Calculations on Hf9Ni4Ge (space group P63/mmc) with r2SCAN yield a theoretical band-gap energy of 0.0 eV.
Calculations on SnAlTa6 (space group Pm-3) with PBE yield a bulk modulus B of 179 GPa.
With r2SCAN, we obtain for NiCaNaH6 (space group F-43m) an average volume per atom of 9 A^3/atom.
With r²SCAN+rVV10, we obtain for Sr2KCsCl6 (space group Pmmn) a theoretical band-gap energy of 5.9 eV.
Calculations on Nb2HgS4 (space group R-3m) with r²SCAN+rVV10 yield a formation energy of -1.0 eV per atom.
With r2SCAN, we obtain for BeSrSiO4 (space group P6_3) a net magnetic moment μ of 0.0 μB per atom.
Calculations on Fe2KOF5 (space group Immm) with r²SCAN+U yield a theoretical minimum vertical gap between the valence and conduction bands of 3.31 eV.
Calculations on SnInAu (space group F-43m) with r2SCAN yield a bulk modulus B of 73 GPa.
With r²SCAN+rVV10, we obtain for CuSc2O4 (space group I4/mmm) a net magnetic moment μ of 0.0 μB per atom.
With r²SCAN+U, we obtain for Mn12CuCl26 (space group P-1) a density of 3.04 g/cm^3 and an energy above the convex hull of competing phases of 19 meV/atom.
With DD-r²SCANH with spin-orbit coupling, we obtain for PbCs2O3 (space group Cmcm) a DD-r²SCANH E_g(min. direct) − E_g(fundamental) of 0.00 eV.
Calculations on Rh2CaO4 (space group Pnma) with HSE06 yield a theoretical minimum vertical gap between the valence and conduction bands of 2.77 eV.
With r2SCAN, we obtain for CsTaB2O6 (space group R-3m) a formation energy of -2.8 eV per atom.
Calculations on ZnCr2O2Cl4 (space group Cm) with r2SCAN yield a formation energy of -1.8 eV per atom.
Calculations on KCr2F6 (space group P212121) with r²SCAN+U yield a formation energy of -2.9 eV per atom.
Calculations on RuNi2Li3O6 (space group C2/m) (double counting: following, kelvin: 600) with PBEsol+DMFT at 600 K, paramagnetic yield an E_g (DMFT, paramagnetic) of 1.3 eV, a largest screened local moment along one axis from paramagnetic DMFT of 2.6 Bohr magnetons and a largest DMFT instantaneous local moment m_inst along the spin quantisation axis of 2.83 Bohr magnetons.
Calculations on ordered NaBr0.5Cl1.5 (space group C2/m) with r2SCAN yield an average volume per atom of 26 A^3/atom.
Calculations on EuO2C2N2 (space group Fdd2) with r²SCAN+rVV10 yield an average volume per atom of 14 A^3/atom.
With r²SCAN+rVV10, we obtain for BiBe2Ni3 (space group P4/nmm) a formation energy of -0.3 eV per atom.
With r2SCAN, we obtain for ZnFe3 (space group Pm-3m) an average volume per atom of 12 A^3/atom.
Calculations on potassium beryllium phosphate (KBePO4) (space group P6_3) with PBE yield a formation energy of -2.5 eV per atom.
Calculations on rock-salt nickel monoxide with PBE yield a net magnetic moment μ of 0.0 μB per atom.
With r²SCAN+U, we obtain for FeCuSr2O6 (space group Fm-3m) a density of 5.76 g/cm^3 and a DOS at E_F of 0.493 per eV per atom.
Experimentally, CsF (Fm-3m) has a density of 4.64 g/cm³ (single crystal). With HSE06, we obtain for CsCl-type CsF (space group Pm-3m) a theoretical minimum vertical gap between the valence and conduction bands of 7.96 eV, a density of 5.10 g/cm^3 and an energy above the convex hull of competing phases of 105 meV/atom.